According to a learned potential, on slabs that it relaxed and DFT didn't, CrB-type GaLa has a Wulff-averaged surface energy from slabs optimized by a machine learning interatomic potential without DFT relaxation of 0.95 J/m2, a percentage area of the dominant form in the equilibrium habit, from slabs optimised with a machine-learned interatomic potential and not DFT of 43 %, a Wulff shape flatness (MLIP-relaxed slabs, no DFT relaxation) of 1.31, an equilibrium crystal shape (ECS) elongation from MLFF-relaxed slabs without DFT relaxation of 1.06 and an equilibrium morphology sphericity (slabs optimised by ML potential, not by DFT) of 0.89. According to a learned potential, on slabs that it relaxed and DFT didn't, trigonal intermetallic NaLa (P-3m1, no. 164) (face: (0 0 1)) has a Wulff-averaged surface energy from slabs optimized by a machine learning interatomic potential without DFT relaxation of 0.39 J/m2, a percentage area of the dominant form in the equilibrium habit, from slabs optimised with a machine-learned interatomic potential and not DFT of 54 %, a Wulff shape flatness (MLIP-relaxed slabs, no DFT relaxation) of 2.57, an equilibrium crystal shape (ECS) elongation from MLFF-relaxed slabs without DFT relaxation of 1, an equilibrium morphology sphericity (slabs optimised by ML potential, not by DFT) of 0.80 and a relative area of the {001} form in the equilibrium morphology (slabs optimised with a machine-learning force field, not by DFT) of 54 %.